DFT results

Task: estimate the LAK on r2SCAN geometries result for the O atom (of those within 4 Å) whose 1s level changes most at interstitial H (charge -1) in low-density a-InGaZnO4 (ρ = 4.75 g/cm³) (remark: such values missed their lab check; a learned potential made the glass; some sites aren't minima in HSE06; some sites include a lasting rearrangement of the glass; most sites probably have a lower form).
Answer: mean absolute ¹⁷O NQCC (C_Q) of 32 oxygen sites 3.81 MHz, minimum absolute nuclear quadrupole coupling constant C_Q of oxygen-17 among 32 sites 1.67 MHz, upper end of the range of ¹⁷O C_Q magnitudes across 32 sites 5.77 MHz, ¹⁷O NQCC (C_Q) magnitude scatter (1σ, N = 32 sites) 1.06 MHz, average absolute ¹⁷O quadrupole coupling constant C_Q for the 3 sites where O is bonded to 2 Ga and 1 Zn 5.04 MHz and average absolute ¹⁷O quadrupole coupling constant C_Q for the 3 sites where O is bonded to 2 In and 1 Ga 4.59 MHz